Calculated properties

LaYGaSn (#38)
functional: LDA
N(E) within ~0.2 eV of E$_F$: 0.840 states/eV per atom
mean magnitude of the group velocity on the Fermi surface: 2.610 10⁵ m/s

ordered In$_{0.875}$Al$_{0.125}$ (#187)
functional: LDA
N(E) within ~0.2 eV of E$_F$: 0.439 states/eV per atom

ZrCuAl (P63/mmc), on the lattice of TiCuAl
functional: r2SCAN
N(E) within ~0.2 eV of E$_F$: 0.689 states/eV per atom
ħω_p (directional average): 5.258 eV
free-carrier plasma energy in the ab plane: 3.019 eV
unscreened plasma frequency along c: 8.043 eV
orientation-averaged ρλ product: 8.807 10⁻¹⁶ Ω m²
ρ$_{0λ}$ within the basal plane: 25.08 10⁻¹⁶ Ω m²

SrIrGe$_2$ (#166)
functional: HSE06
N(E) within ~0.2 eV of E$_F$: 0.459 states/eV per atom
mean magnitude of the group velocity on the Fermi surface: 4.911 10⁵ m/s

Sc$_2$AgCu (#63)
functional: r2SCAN
N(E) within ~0.2 eV of E$_F$: 0.676 states/eV per atom

Ir$_2$Cu$_3$Al$_3$ (#189)
functional: PBEsol
N(E) within ~0.2 eV of E$_F$: 0.275 states/eV per atom
Hill shear modulus: 64.15 GPa
Hill-averaged Young's modulus: 170.8 GPa
c$_{11}$: 238.8 GPa
c$_{12}$: 152.7 GPa
c$_{13}$: 105.4 GPa

ordered Pd$_2$In$_{0.5}$Ga$_{0.5}$Al$_2$ (#12)
functional: MS-PBEl
N(E) within ~0.2 eV of E$_F$: 0.252 states/eV per atom

V2Tl (I4/mmm)
functional: optB88-vdW
N(E) within ~0.2 eV of E$_F$: 0.712 states/eV per atom
mean magnitude of the group velocity on the Fermi surface: 3.490 10⁵ m/s

BaSrPt (#107), on the lattice of BaSrCu
functional: WC
N(E) within ~0.2 eV of E$_F$: 0.641 states/eV per atom

TaCu$_2$Al (#123)
functional: r2SCAN
N(E) within ~0.2 eV of E$_F$: 0.652 states/eV per atom
mean magnitude of the group velocity on the Fermi surface: 3.729 10⁵ m/s
ħω_p (directional average): 4.606 eV
free-carrier plasma energy in the ab plane: 4.325 eV
unscreened plasma frequency along c: 5.121 eV
orientation-averaged ρλ product: 10.86 10⁻¹⁶ Ω m²

Nb$_3$Co$_2$Cu (#164), -2% uniaxial strain along [11-20]
functional: HSE06
N(E) within ~0.2 eV of E$_F$: 0.573 states/eV per atom
energy difference ΔE with respect to the unstrained lattice: 4.259 meV/atom
uniaxial normal stress (compression negative): -4.775 GPa

Ta$_3$Ru (#225)
functional: HSEsol
N(E) within ~0.2 eV of E$_F$: 0.514 states/eV per atom
mean magnitude of the group velocity on the Fermi surface: 5.437 10⁵ m/s

Fe$_5$NiGa$_2$ (#139), -2% biaxial strain in the (100) plane
functional: r2SCAN+rVV10
N(E) within ~0.2 eV of E$_F$: 0.511 states/eV per atom
spin polarization ratio near the Fermi energy: -62.24 %
maximum spin magnetic moment on a single atom: 2.644 Bohr magnetons
energy difference ΔE with respect to the unstrained lattice: 11.96 meV/atom
direction-averaged in-plane stress σ$_{ip}$ (positive for tension): -8.469 GPa

NbRh$_2$ (#65)
functional: optB88-vdW
N(E) within ~0.2 eV of E$_F$: 0.683 states/eV per atom

ordered Zr$_{0.25}$Hf$_{0.75}$C (#47), on the lattice of ZrNb3C4
functional: PBEsol
N(E) within ~0.2 eV of E$_F$: 0.137 states/eV per atom

AgCu$_2$Al (#187)
functional: mBEEF
N(E) within ~0.2 eV of E$_F$: 0.207 states/eV per atom
mean magnitude of the group velocity on the Fermi surface: 9.888 10⁵ m/s

Ti$_2$AgZn (#139)
functional: HSE06
N(E) within ~0.2 eV of E$_F$: 0.891 states/eV per atom
mean magnitude of the group velocity on the Fermi surface: 4.395 10⁵ m/s

ZnZr$_2$N (#160)
functional: rSCAN
N(E) within ~0.2 eV of E$_F$: 0.507 states/eV per atom
mean magnitude of the group velocity on the Fermi surface: 3.573 10⁵ m/s

Hf2PdIr (Fm-3m), on the lattice of Hf2MnIr
functional: HSE06
N(E) within ~0.2 eV of E$_F$: 0.523 states/eV per atom

Ta$_3$RuCd$_2$ (#123)
functional: PBEsol+SOC
N(E) within ~0.2 eV of E$_F$: 0.881 states/eV per atom

CaLa2PtAl3Ge2 (Amm2)
functional: AM05
N(E) within ~0.2 eV of E$_F$: 0.431 states/eV per atom

Y2RuSi (Amm2)
functional: HSE06
N(E) within ~0.2 eV of E$_F$: 0.351 states/eV per atom
mean magnitude of the group velocity on the Fermi surface: 4.012 10⁵ m/s

Ni6TaSb (Cmmm)
functional: PBEsol+SOC
N(E) within ~0.2 eV of E$_F$: 0.534 states/eV per atom

SrGaSi (P-6m2)
functional: r2SCAN+D3(BJ)
N(E) within ~0.2 eV of E$_F$: 0.329 states/eV per atom
mean magnitude of the group velocity on the Fermi surface: 6.581 10⁵ m/s

Y$_2$LuAlO (#123)
functional: MS0
N(E) within ~0.2 eV of E$_F$: 0.602 states/eV per atom

Ti$_2$AgCuGa$_2$ (#187), at 12 GPa
functional: r2SCAN
N(E) within ~0.2 eV of E$_F$: 0.761 states/eV per atom

HgSnSe$_2$ (#123)
functional: r2SCAN
N(E) within ~0.2 eV of E$_F$: 0.229 states/eV per atom
mean magnitude of the group velocity on the Fermi surface: 8.614 10⁵ m/s

Pt$_3$Zn (#187)
functional: HSE06
N(E) within ~0.2 eV of E$_F$: 0.622 states/eV per atom
mean magnitude of the group velocity on the Fermi surface: 6.124 10⁵ m/s

ScNiAl (P63/mmc)
functional: TPSS
N(E) within ~0.2 eV of E$_F$: 0.562 states/eV per atom

Sn$_2$CSi (#187)
functional: HSE12s
N(E) within ~0.2 eV of E$_F$: 0.097 states/eV per atom

LaPd4Zn (Cmmm)
functional: LDA
N(E) within ~0.2 eV of E$_F$: 0.388 states/eV per atom

TiBC (#194)
functional: LDA
N(E) within ~0.2 eV of E$_F$: 0.497 states/eV per atom